Calculated properties

PBEsol on rescaled r²SCAN geometries gives interstitial I in Ni3Al in Pm-3m (I takes a site of Al and pushes that atom out, under 1 bar of I2, if no compound forms) (remark: not checked against measurements; run without spin, though r2SCAN would give the crystal moments; the lowest interstitial has a host atom off its site, which may take a high barrier to reach; in the undisturbed crystal it would dissolve less, bind to vacancies much more strongly and perhaps move faster; the small cell strains the interstitial, raising its energy) a base-10 logarithm of the solid solubility of iodine at 100 °C in atoms per matrix atom of -82.3, a base-10 logarithm of the solid solubility of iodine at 400 °C in atoms per matrix atom of -47.2 and a base-10 logarithm of the solid solubility of iodine at 800 °C in atoms per matrix atom of -30.8.